Computed values

formula & case & functional & remark & result \\
\hline
polar orthorhombic (space group No. 29) HfO2 co-substituted with La (6.25% of cation sites) and Sc (6.25% of cation sites) plus compensating O-site vacancies (3.12% of O sites) & fully relaxed, one Hf28La2Sc2O62 SQS, uniform shift-across (SA) switching path through Pbcm, O passing through the cation planes & HSE06 on r2SCAN+rVV10 geometries & not checked against measurements & energy barrier to polarisation reversal, ΔE_b 169.2 meV per formula unit \\
isolated neutral Be–Mg atom pair & vs. E_cm, classical scattering on the repulsive part of V(r), lowest state found & scalar-relativistic PBE0 & not checked against measurements & diffusion cross-section Q⁽¹⁾ at E = 100 eV 1.47 Å²; diffusion cross-section Q⁽¹⁾ at E = 300 eV 0.700 Å²; diffusion cross-section Q⁽¹⁾ at E = 1000 eV 0.245 Å²; diffusion cross-section Q⁽¹⁾ at E = 3000 eV 0.0763 Å² \\